[BLYP] Ga4IrPd3Y2 (space group P-4m2), Zn_{Ga} (site 2 of 3), 1 in 12: density of states N(E) averaged over approximately E_F ± 0.4 eV = 0.559 states/eV per atom
[DFT-PBEsol] BaPd5 (space group P6/mmm), Zn_{Pd} (8-fold site), 1 in 30: density of states N(E) averaged over approximately E_F ± 0.4 eV = 0.839 states/eV per atom
[DFT-PBEsol] cubic dititanium carbide, v_{Ti}⁰, 24-atom cell: density of states N(E) averaged over approximately E_F ± 0.4 eV = 0.705 states/eV per atom
[HSE12s] NbPd4 (space group I4/m): density of states N(E) averaged over approximately E_F ± 0.4 eV = 0.537 states/eV per atom
[DFT-r2SCAN] B4MoTi (space group P6/mmm), v_{Mo}⁰, 24-atom cell: density of states N(E) averaged over approximately E_F ± 0.4 eV = 0.275 states/eV per atom
[DFT-HSE06] SnGe7 (space group C2/m), neutral Ge vacancy (site 5 of 5), 32-atom cell (remark: doubtful: a label or description may not fit the structure that was computed): density of states N(E) averaged over approximately E_F ± 0.4 eV = 0.140 states/eV per atom
[DFT-HSE06] Cl6Cs2NaYb (space group Fm-3m), Ca_{Na}, 1 in 4: density of states N(E) averaged over approximately E_F ± 0.4 eV = 0.694 states/eV per atom
[rev-vdW-DF2] Hf2Zr5C7 (space group R-3m): density of states N(E) averaged over approximately E_F ± 0.4 eV = 0.157 states/eV per atom
[BEEF-vdW] Ti5As2S (space group Pbam), Se substituting for S, 1 in 4: density of states N(E) averaged over approximately E_F ± 0.4 eV = 0.799 states/eV per atom
[WC] CuNi2Ti5 (space group I4/mmm) (remark: doubtful: the average over energy may be far from the value at the Fermi level itself, and can even change the other way): density of states N(E) averaged over approximately E_F ± 0.4 eV = 1.520 states/eV per atom
[HSE12s] Ni5InTe (space group P4/mmm), neutral Te vacancy, 28-atom cell: density of states N(E) averaged over approximately E_F ± 0.4 eV = 0.446 states/eV per atom
[vdW-DF2] Cr3Ta13 (space group Amm2): density of states N(E) averaged over approximately E_F ± 0.4 eV = 1.192 states/eV per atom